DFT results

crystal; space group; theory; incompressibility [GPa]
trigonal InAlPBi; P3m1; PBEsol+D3; 54
rhombohedral CdBe4SSe4; R3m; PET-OMat-S (machine-learned potential); 65
Mg5Ir6Al; Immm; PBEsol; 167
NbSe; Cmcm; PBEsol; 165
trigonal CdHg2ZnS4; P3m1; SevenNet-l3i5 (machine-learned potential); 54
monoclinic Fe3CoPt2; C2/m; EAM (force field); 184
tetragonal Pb4CdS5; I4; PET-OMAD-S (machine-learned potential); 52
monoclinic Hg2Tl4SeO; P2/m; SG4; 19
monoclinic FeGe2; C2/m; PET-OMat-S (machine-learned potential); 127
cubic SnGe; F-43m; r2SCAN; 55
rhombohedral Ti2VNi3; R-3m; PET-OMat-S (machine-learned potential); 164
CuInW2S8; C2/c; PET-MAD-S 1.6 (machine-learned potential); 34